Computed values

The reaction O-H* + RuCpEt(CO)2 → O-RuEt(CO)2* + CpH (RuCpEt(CO)2 = dicarbonyl(cyclopentadienyl)(ethyl)ruthenium) at a full inhibitor layer of (dimethylamino)trimethylsilane (bound by SiMe3(NMe2) + H* → SiC3H9* + C2H7N; 2.8 per nm²) on amorphous SiO2 with 4.1 OH/nm² (1.45 nm² supercell, gas pressure 10 Pa) was studied in transition-state theory on r²SCAN+rVV10 (remark: not checked against measurements; a higher saddle may lie on the way; an unconfirmed saddle; one patch of a glass that a learned potential made; the slab has a lower form; with estimated vibrations), where its activation energy of the reaction from the adsorbed state, from the local Arrhenius slope at 250 °C equals 3.08 eV, its log10 of the pre-exponential factor for the reaction from the adsorbed state in s⁻¹ at 250 °C equals 12.0, its log10 of the rate constant from the adsorbed state in s⁻¹ at 250 °C equals -17.7, its log10 of the backward rate constant (s⁻¹) at 250 °C equals 8.1 and its log10 γ (γ = reaction probability per collision) at 250 °C equals -31.0.
The reaction [C3H6Cl2Si]H* + RuO4 → [C3H6Cl2Si]ORuO2(OH)* at a full inhibitor layer of trichloro(propyl)silane (bound by Si(nPr)Cl3 + H* → SiC3H7Cl2* + HCl; 2.6 per nm²), less one molecule per cell, on amorphous Si3N4 with 4.3 NH2 and 4.3 NH per nm² (1.16 nm² cell, gas at 10 Pa) was studied in transition-state theory on HSE06-D3(BJ)//r²SCAN+rVV10 (remark: not checked against measurements; from a constrained structure, not a true saddle; its edge-sharing tetrahedra may be unusually reactive; one patch of a glass that a learned potential made; the slab has a lower form; with estimated vibrations), where its activation energy of the reaction from the adsorbed state, from the local Arrhenius slope at 250 °C equals 0.38 eV, its log10 of the rate constant from the adsorbed state in s⁻¹ at 250 °C equals 7.7, its log10 of the backward rate constant (s⁻¹) at 250 °C equals -3.4 and its lg(rf / s⁻¹) per site, reverse reaction excluded, T = 250 °C equals 0.2.
Within transition-state theory on r²SCAN+rVV10, the reaction OH* + Hacac → acac* + H2O (Hacac = acetylacetone (enol)) on amorphous Al2O3 with 7.2 OH per nm² (1.11 nm² cell, gas at 10 Pa) (remark: this method missed its lab check on sticking probabilities; one patch of a glass that a learned potential made; the slab has a lower form) is found to have an activation energy of the reaction from the adsorbed state, from the local Arrhenius slope at 250 °C of 0.60 eV, a log10 of the pre-exponential factor for the reaction from the adsorbed state in s⁻¹ at 250 °C of 13.1, a log10 of the rate constant from the adsorbed state in s⁻¹ at 250 °C of 7.3 and a log10 γ (γ = reaction probability per collision) at 250 °C of -0.3.
Within transition-state theory on optB88-vdW//r²SCAN+rVV10, the reaction HfCl4 → HfCl3* + Cl* at a full inhibitor layer of benzotriazole (bound by benzotriazole → C6H5N3*; 2.0 per nm²), less one molecule per cell, on bare W(110) (1.48 nm² cell, gas at 10 Pa) (remark: not checked against measurements; with estimated vibrations) is found to have an activation energy of the reaction from the adsorbed state, from the local Arrhenius slope at 250 °C of 0.50 eV, a log10 of the rate constant from the adsorbed state in s⁻¹ at 250 °C of 8.3, a log10 of the backward rate constant (s⁻¹) at 250 °C of 12.6 and a lg(rf / s⁻¹) per site, reverse reaction excluded, T = 250 °C of 4.1.
Within transition-state theory on ωB97M-V//r²SCAN+rVV10, the reaction Hf(NEtMe)4 → HfC12H32N4(H)* (in which the surface's O-H bond parts, with what it took from the surface in brackets; Hf(NEtMe)4 = tetrakis(ethylmethylamido)hafnium) at a full inhibitor layer of trimethoxy(propyl)silane (bound by Si(nPr)(OMe)3 + H* → SiC5H13O2* + CH4O; 2.5 per nm²) on amorphous HfO2 with 6.7 OH per nm² (1.19 nm² cell, gas at 10 Pa) (remark: not checked against measurements; an unconfirmed saddle; one patch of a glass that a learned potential made; with estimated vibrations) is found to have an activation energy of the reaction from the adsorbed state, from the local Arrhenius slope at 250 °C of 1.84 eV, a log10 of the rate constant from the adsorbed state in s⁻¹ at 250 °C of -8.3 and a lg(rf / s⁻¹) per site, reverse reaction excluded, T = 250 °C of -17.6.
Within transition-state theory on r²SCAN+rVV10, the reaction MoO2Cl2 → MoO2Cl* + Cl* at a full inhibitor layer of butylphosphonic acid (bound by BuPO3H2 → PC4H10O3* + ½ H2; 5.7 per nm²), less one molecule per cell, on bare Ru(0001) (1.57 nm² cell, gas at 10 Pa) (remark: not checked against measurements; from a constrained structure, not a true saddle; the reference layer relaxed to a lower form; with estimated vibrations) is found to have an activation energy of the reaction from the adsorbed state, from the local Arrhenius slope at 400 °C of 0.36 eV, a log10 of the pre-exponential factor for the reaction from the adsorbed state in s⁻¹ at 400 °C of 13.2, a log10 of the rate constant from the adsorbed state in s⁻¹ at 400 °C of 10.6, a log10 of the backward rate constant (s⁻¹) at 400 °C of 13.1 and a lg(rf / s⁻¹) per site, reverse reaction excluded, T = 400 °C of 4.2.